Calculated properties

PBEsol run on Hf2Ge in I4/mcm, Na substituting for Hf, 1 in 16 finished: substitution energy E_sub = 3.27 eV